First-principles data

We ran hybrid DFT (HSE06) on C15 TaCo2 and found that its density of states within about 0.2 eV of the Fermi energy is 0.642 states/eV per atom, its spin polarization near the Fermi level is -24.08 % and its maximum spin magnetic moment on a single atom is 2.256 Bohr magnetons.
When ScSiGe (Cmcm) is calculated with DFT (PBEsol) (remark: without LO-TO splitting), the maximum zone-center phonon frequency (no LO-TO splitting) is 336 1/cm.
When KBiSSe (R3m) (R3m order with 50% unlike pairs) is calculated with PET-OMAD-S+D3(BJ) (machine-learned potential), the compression modulus is 42 GPa.
We ran DFT (PBEsol) on the Cu-In-Bi compound Cu2InBi2 (P21/m) and found that its enthalpy of formation is 0.10 eV/atom.
When the Ca-Pd-Al-Ga compound CaPd5AlGa (Cmcm) is calculated with PET-OMAD-S (machine-learned potential), the modulus of rigidity (Hill average) is 51.81 GPa, the VRH Young's modulus is 136.6 GPa, the highest zone-center phonon frequency of the computed cell is 352.8 1/cm, the energy relative to the I4mm ordering is -0.374 meV atom⁻¹, the ν_VRH is 0.318 and the polycrystalline longitudinal sound velocity is 4.644 km s⁻¹.
We ran SG4 on the Ta-Ir-Cu compound Ta4IrCu3 (Pmmm) and found that its cell volume per atom is 14.9 Å³ per atom.
When Zn2Fe3Ge (R-3m) (spins parallel) is calculated with DFT (LDA), the calculated band gap is 0.00 eV.
When Mn2Zr2CGe2 (I4/mmm) is calculated with PBEsol+DMFT, the maximum long-time d-shell magnetic moment in the paramagnetic phase is 1.081 Bohr magnetons, the largest instantaneous d-shell magnetic moment is 2.159 Bohr magnetons and the quasiparticle mass enhancement 1/Z is 2.440.